Within PBEsol, BaSr2TeS2 (Cc, no. 9) is found to have a hole mass (harmonic mean over directions) of 0.481 m_e. SnPbBiSbO4Cl2 (Amm2, no. 38) (periodic 1/1 multilayer) was studied in r2SCAN (remark: doubtful), where its hole mass (harmonic mean over directions) equals 2.628 m_e. LiNbFeSn (F-43m, no. 216) was studied in PBEsol, where its hole mass (harmonic mean over directions) equals 0.897 m_e. LaBrClI (Pm, no. 6) (periodic 1/1 multilayer) was studied in PBEsol, where its hole mass (harmonic mean over directions) equals 0.953 m_e, its shear modulus (Hill average) equals 16.10 GPa, its Young's modulus (Hill average) equals 41.01 GPa, its highest zone-centre vibration of the computed cell equals 210.4 cm⁻¹, its Poisson's ratio (Hill average) equals 0.274 and its longitudinal speed of sound in a polycrystal equals 3.166 km/s.